| Compound | Space group | System | Functional | K0 [GPa] |
|---|---|---|---|---|
| ordered MgS₀.₅Te₀.₅ | No. 26 | - | PET-OMat-S (machine-learned potential) | 43 |
| Li3VO4 | I4/mmm | on the lattice of Li3NbO4 | PET-OMat-S (machine-learned potential) | 68 |
| Hf2C | P-3m1 | - | PBEsol | 142 |
| WBi₆O₁₂ | No. 148 | - | PET-OMat-S (machine-learned potential) | 74 |
| Ta3Nb3Pt2 | Pmm2 | - | PET-OMat-S (machine-learned potential) | 200 |
| Mn₂Sc | No. 227 | keeping the ScOs₂ lattice | PBEsol | 54 |
| MnRh5Ga6 | Immm | - | PET-OMat-S (machine-learned potential) | 178 |
| Cd₁₂RbCs₂As₉ | No. 65 | - | PET-MAD-S 1.6 (machine-learned potential) | 30 |
| SnCdSTe | No. 8 | - | PET-OMat-S (machine-learned potential) | 19 |
| NbAg5 | P4/mmm | - | MACE-MPA-0 (machine-learned potential) | 95 |
| AgPbTeF | No. 129 | - | SevenNet-l3i5 (machine-learned potential) | 42 |
| NbZrN2 | C2/m | - | PET-OMat-S (machine-learned potential) | 257 |